{"compound": "BN", "space_group": "F-43m", "system": "(110) surface, 6.4 Å film", "method": "PET-MAD-S 1.6 (machine-learned potential)", "surface energy [J/m2]": 2.9}
{"compound": "α-PbF2", "space_group": "Pnma", "system": "(001) surface, 11.7 Å film", "method": "AM05", "surface energy [J/m2]": 0.2}